crystal & symmetry & system & functional & remark & result \\
\hline
wurtzite Al0.67Sc0.33N(0001) film sandwiched between Ti-terminated TiN(111) electrodes under short-circuit conditions & - & 8 cation planes thick, ordered alloy with zigzag chains of the rarer cation, rock-salt TiN strained to fit the film, abrupt single-domain model, with Pt in place of the metal of the electrode's first plane at its top interface, polarized toward the top interface, planes counted from the interface that the polarization points away from & r2SCAN+rVV10 & not checked against measurements; the electrode is strained by up to 5.6%; an electrode reconstructed & polar cation–anion offset (out of plane, cation plane no. 1) 0.64 Å; polar cation–anion offset (out of plane, cation plane no. 2) 0.54 Å; polar cation–anion offset (out of plane, cation plane no. 3) 0.55 Å; polar cation–anion offset (out of plane, cation plane no. 4) 0.55 Å; polar cation–anion offset (out of plane, cation plane no. 5) 0.54 Å; polar cation–anion offset (out of plane, cation plane no. 6) 0.55 Å \\
reactant complex of the gas-phase silylation Sc(N(CH3)2)3 + SiH4 → Sc(N(CH3)2)2(SiH3) + HN(CH3)2 & - & spin-zero state & ωB97M-V//ωB97X-D3(BJ) & not checked against measurements & enthalpy at 298 K with respect to the infinitely separated reactants -31.2 kJ mol⁻¹ \\
dissociation of adsorbed Si3H8 into SiH3SiH2SiH2* and H* on the Ru/Si-terminated (110) surface of CsCl-type RuSi at an O precoverage of 12.3 nm⁻² & - & cell cross-section 0.97 nm^2 & optB88-vdW//rev-vdW-DF2 & the same calculation in rev-vdW-DF2 missed its lab check on clean surfaces' barriers; the surface itself rearranges; the layer rearranges into a lower form than its reference; an adsorbed state may be short-lived; it may split as it lands; the layer has a lower arrangement that the search missed; counts from the reactant's rearranged layer; the search may have missed a lower arrangement of the layer; may include a further rebuilding of the surface & reaction barrier measured from the adsorbed reactant 0.79 eV \\
uncoated rutile-phase TiO2(110) & - & ordered monolayer of the carboxylic acid C13H26O2 (R-COOH → RCOO* + H*, R = dodecyl, H* on a surface anion), molecular coverage 2.61 nm⁻², 1 per periodic cell & optB88-vdW on rev-vdW-DF2 geometries & this kind of calculation missed its lab check; sensitive to the slab's thickness; such changes were mostly too negative & work function change upon coating (vacuum level shift, no band bending) -1.46 eV \\
baddeleyite (ZrO2) & - & Cl-vacancy pair (Cl_O–V_O), charge +2, spin 1/2, on the O site with 3 Zr at a mean 2.09 Å and the O site with 3 Zr at a mean 2.09 Å, about C1 symmetry, nucleus: Zr with 6 O at 2.05 to 2.27 Å, with the most spin & r2SCAN on HSE06 geometries & not checked against measurements & quadrupole interaction constant eQV_zz/h for zirconium-91 -42.2 MHz \\
interstitial C near the interface of Al2O3 on 4H-SiC(0001) & - & 3.6 Å into the 4H-SiC from interface 2, the C face, (000-1), of 4H-SiC against Al2O3, bonded to 1 C + 3 Si at charge +2, bonded to 1 C + 3 Si at charge -2, Fermi level at the VBM of 4H-SiC, against graphite & HISS & one site in one model; includes a wider rearrangement of the stack; not converged with the cell's size; not checked against measurements & ΔHf (q = +1) 2.76 eV; ΔHf (q = -2) 8.90 eV \\
Ti & P63/mmc & Sb migration by the vacancy mechanism, on Ti's site, paired with a vacancy of Ti & RPBE on r2SCAN geometries & the same calculation in r2SCAN missed its lab check on differences between solutes & Ea for diffusion, equilibrium cv 2.49 eV; Q at fixed vacancy concentration 0.41 eV \\
InSb (F-43m) with Hg on 3.12% of the In sites (4.5×10²⁰ cm⁻³) & - & periodic array of neutral dopants, at the undoped r2SCAN+rVV10 lattice, no spin-orbit coupling & DFT-r2SCAN & not checked against measurements & E_VBM − EF (pristine host, rigid bands, equal hole concentration) 0.200 eV; electronic density of states at EF from the undoped band structure, held rigid with the same number of valence band holes 3.6e+21 per eV per cm³ \\